lüneburgite (Mg3[BPO4(OH)3]2·6H2O)
functional: r2SCAN+rVV10
shear modulus: 37.4 GPa
Young's modulus: 92.1 GPa
Poisson ratio: 0.23
density: 2.27 g/cm³
hydrostatic bulk modulus: 56.0 GPa
universal anisotropy index: 0.50
expt.: density = 2.204 g/cm³ (lüneburgite, triclinic, calculated from X-ray cell)

C22H29BO4 (space group #1)
functional: r2SCAN+rVV10
nearest neighbours (C–H): 1.08 Å
nearest neighbours (C–O): 1.21 Å
nearest neighbours (B–O): 1.37 Å
nearest neighbours (C–C): 1.37 Å

KO4OsRb2 (space group #139)
functional: DFT (r2SCAN)
largest spin moment within a sphere: 0.33 μB

PbYbF7 (space group P21)
functional: DFT (r2SCAN)
volume: 15.0 Å³ per atom

CaNi2Y (space group #160)
functional: r2SCAN+rVV10
field gradient Vzz (Ca): -1.68 ×10²¹ V/m²
field gradient's asymmetry (Ca): 0.00
quadrupole coupling size (Ca): 1.66 MHz
highest NQR line (Ca): 0.355 MHz
field gradient Vzz (Y): -0.05 ×10²¹ V/m²
field gradient's asymmetry (Y): 0.00

Bi2PbSe2Te2 (space group #166)
functional: r2SCAN+rVV10
electrons per atom (filled shells, Te 5s): 1.9
band centre from the valence band top (filled shells, Te 5s): -10.73 eV
electrons per atom (filled shells, Te 5p): 4.3
band centre from the valence band top (filled shells, Te 5p): -2.26 eV
electrons per atom (filled shells, Se 4p): 4.6
band centre from the valence band top (filled shells, Se 4p): -2.51 eV

Co2Ni5Pd (space group #55)
functional: DFT (r2SCAN)
nearest neighbours (Co–Ni): 2.43 Å
nearest neighbours (Ni–Ni): 2.45 Å
nearest neighbours (Ni–Pd): 2.53 Å

AgZn11Zr (space group #12)
functional: DFT (r2SCAN)
plasma frequency: 4.97 eV
rms Fermi velocity: 8.44 ×10⁵ m/s
resistivity times mean free path: 18.0 ×10⁻¹⁶ Ω m²
lowest plasma frequency: 4.16 eV
highest plasma frequency: 6.08 eV
resistivity times mean free path along best axis: 12.0 ×10⁻¹⁶ Ω m²